Computed values

revPBE gives VNBr (Cmmm, No. 65) (under an applied pressure of 6 GPa) a mean density of states in a window of roughly ±0.2 eV centred on E$_{F}$ of 0.396 states/eV per atom, a degree of spin polarisation around E$_{F}$ of 68.20 % and a maximum local spin moment of 1.017 μB.
PBE gives LaCuGa$_{3}$ (I$\bar{4}$m2, No. 119) a mean density of states in a window of roughly ±0.2 eV centred on E$_{F}$ of 0.272 states/eV per atom.
LDA gives TaNbVN$_{3}$ (P3m1, No. 156) (+1.5% [0001] uniaxial strain) (remark: doubtful) a mean density of states in a window of roughly ±0.2 eV centred on E$_{F}$ of 0.112 states/eV per atom.
PBEsol gives Mo$_{7}$Co (Cmmm, No. 65) a mean density of states in a window of roughly ±0.2 eV centred on E$_{F}$ of 0.875 states/eV per atom, a degree of spin polarisation around E$_{F}$ of -10.77 % and a maximum local spin moment of 1.267 μB.
PBE gives KBiRu$_{2}$O$_{6}$ (P4/mmm, No. 123) a mean density of states in a window of roughly ±0.2 eV centred on E$_{F}$ of 0.515 states/eV per atom.
LDA predicts that HfTiN (Pmn2$_{1}$, No. 31) (+0.8% [010] uniaxial strain) has a mean density of states in a window of roughly ±0.2 eV centred on E$_{F}$ of 0.479 states/eV per atom.
LDA gives TiMoTe$_{4}$ (P$\bar{6}$m2, No. 187) ((0001) biaxial strain, ε = +2.4%) a mean density of states in a window of roughly ±0.2 eV centred on E$_{F}$ of 0.348 states/eV per atom, an E$_{strained}$ − E$_{unstrained}$ of 10.17 meV atom⁻¹ and a half-trace of the in-plane stress tensor (compression negative) of 2.790 GPa.
PBEsol gives Zr$_{2}$InC MAX phase (P6$_{3}$/mmc, No. 194) a mean density of states in a window of roughly ±0.2 eV centred on E$_{F}$ of 0.284 states/eV per atom.